Simulation summary

formula & space group & system & functional & remark & result \\
\hline
monoclinic ZrO$_{2}$ & - & fluorine in an interstitial position, total magnetization (μB): 1 for q = 0, 0 for q = -1, metastable minimum for q = -1 & HISS & such values missed their lab check & photon energy of vertical emission on electron capture at charge 0, if radiative 1.92 eV; optical ionization energy (vertical) for electron detrapping from charge -1 5.59 eV \\
ordered Hf$_{0.5}$Zr$_{0.5}$O$_{2}$ & Pc, No. 7 & substitutional yttrium on the hafnium site, total magnetization (μB): 2 for q = +1, 1 for q = 0, metastable minimum for q = 0 & HSE & the same atoms are lower as another defect; such energies were too low in their lab check & photon energy of vertical emission on electron capture at charge +1, if radiative 3.74 eV \\
monoclinic HfO2 & P21/c & Te on O's site, on the O site with 3 Hf neighbours at a mean 2.08 Å, net spin 1 μB at charge +3 and 0 μB at charge +2, in a metastable form at charge +3 & DD-r2SCAN & it has rearranged away from the named sites; one charge is never the lowest (negative U); the host also self-traps holes; such values missed their lab check & E$_{em}$^vert (h⁺ capture, initial q = +2) 1.31 eV; vertical absorption energy for exciting a valence band electron to the defect at charge +3 3.34 eV \\
α-quartz SiO$_{2}$ & - & substitutional rhenium on the silicon site, overall spin moment 2 μB when the defect charge is +1, 1 μB when it is 0 & HISS & such values missed their lab check & photon energy of vertical emission on electron capture at charge +1, if radiative 2.99 eV; optical ionization energy (vertical) for electron detrapping from charge 0 5.95 eV; E$_{em}$^vert (h⁺ capture, initial q = 0) 3.03 eV; vertical absorption energy for exciting a valence band electron to the defect at charge +1 5.98 eV \\
β-Si3N4 & P63/m & Bi on Si's site, net spin 0 μB at charge +1 and 1 μB at charge 0 & HSE & one charge is never the lowest (negative U); such energies were too low in their lab check & photon energy of vertical emission on electron capture at charge +1, if radiative 2.70 eV; optical ionization energy (vertical) for electron detrapping from charge 0 4.46 eV; E$_{em}$^vert (h⁺ capture, initial q = 0) 1.30 eV; vertical absorption energy for exciting a valence band electron to the defect at charge +1 3.06 eV \\
diamond-cubic Ge & - & chromium at a substitutional site, overall spin moment 2 μB when the defect charge is 0, 3 μB when it is -1 & DD-r2SCAN & may be a broken-symmetry spin state; such values missed their lab check & photon energy of vertical emission on electron capture at charge 0, if radiative 0.23 eV; optical ionization energy (vertical) for electron detrapping from charge -1 0.44 eV; E$_{em}$^vert (h⁺ capture, initial q = -1) 0.27 eV; vertical absorption energy for exciting a valence band electron to the defect at charge 0 0.47 eV \\
alpha-Al$_{2}$O$_{3}$ & R-3c, No. 167 & ruthenium in an interstitial position, overall spin moment 2 μB when the defect charge is +4, 1 μB when it is +3 & HISS & the same atoms are lower as another defect; it has rearranged away from the named sites; an unsure charge correction; such values missed their lab check & photon energy of vertical emission on electron capture at charge +4, if radiative 6.88 eV; optical ionization energy (vertical) for electron detrapping from charge +3 9.15 eV; E$_{em}$^vert (h⁺ capture, initial q = +3) 0.29 eV; vertical absorption energy for exciting a valence band electron to the defect at charge +4 2.56 eV \\
wurtzite GaN & - & substitutional platinum on the gallium site, overall spin moment 2 μB when the defect charge is +1, 3 μB when it is 0 & r²SCAN & such energies were too low in their lab check & photon energy of vertical emission on electron capture at charge +1, if radiative 1.21 eV; optical ionization energy (vertical) for electron detrapping from charge 0 2.18 eV; E$_{em}$^vert (h⁺ capture, initial q = 0) 0.18 eV; vertical absorption energy for exciting a valence band electron to the defect at charge +1 1.15 eV \\
InGaZnO$_{4}$ & P2/m, No. 10 & vacancy-vacancy pair (V$_\text{Ga}$–V$_\text{O}$), ordered cations, at the O site with nearest neighbours 2 Ga + 2 Zn (d$_{avg}$ = 1.99 Å), spin moment 2 μB in the +1 charge state and 1 μB in the 0 charge state & r²SCAN & one charge is never the lowest (negative U); such energies were too low in their lab check & photon energy of vertical emission on electron capture at charge +1, if radiative 1.26 eV; vertical absorption energy for exciting a valence band electron to the defect at charge +1 0.53 eV \\
zincblende Si$_{0.5}$Ge$_{0.5}$ & - & carbon-vacancy pair (C$_\text{Si}$–V$_\text{Si}$), ordered compound, not a random alloy, M$_{tot}$(q = 0) = 0 μB, M$_{tot}$(q = -1) = 1 μB & r²SCAN & the same atoms are lower as another defect; the spin is unsure; such energies were too low in their lab check & photon energy of vertical emission on electron capture at charge 0, if radiative 0.43 eV; optical ionization energy (vertical) for electron detrapping from charge -1 0.62 eV; E$_{em}$^vert (h⁺ capture, initial q = -1) 0.15 eV; vertical absorption energy for exciting a valence band electron to the defect at charge 0 0.35 eV \\
diamond cubic Si & - & niobium at a substitutional site, overall spin moment 1 μB when the defect charge is 0, 2 μB when it is -1 & r²SCAN & such energies were too low in their lab check & photon energy of vertical emission on electron capture at charge 0, if radiative 0.36 eV; optical ionization energy (vertical) for electron detrapping from charge -1 0.42 eV; E$_{em}$^vert (h⁺ capture, initial q = -1) 0.35 eV; vertical absorption energy for exciting a valence band electron to the defect at charge 0 0.41 eV \\
β-Ga2O3 & C2/m & interstitial Ga, net spin 0 μB at charge +3 and 1 μB at charge +2 & DD-r2SCAN & one charge is never the lowest (negative U); the host also self-traps holes; such values missed their lab check & E$_{em}$^vert (h⁺ capture, initial q = +2) 2.62 eV \\
4H-SiC & - & magnesium-vacancy pair (Mg$_\text{Si}$–V$_\text{C}$), on a hexagonal C lattice site and a quasi-cubic Si lattice site, total spin moment 0 μB in the 0 charge state and 1 μB in the -1 charge state & DD-r2SCAN & such values missed their lab check & photon energy of vertical emission on electron capture at charge 0, if radiative 0.71 eV; optical ionization energy (vertical) for electron detrapping from charge -1 1.65 eV; E$_{em}$^vert (h⁺ capture, initial q = -1) 1.85 eV; vertical absorption energy for exciting a valence band electron to the defect at charge 0 2.80 eV \\
Si2N2O & Cmc21 & Al on Si's site, net spin 1 μB at charge 0 and 0 μB at charge -1 & r²SCAN & such energies were too low in their lab check & photon energy of vertical emission on electron capture at charge 0, if radiative 4.88 eV; vertical absorption energy for exciting a valence band electron to the defect at charge 0 0.75 eV \\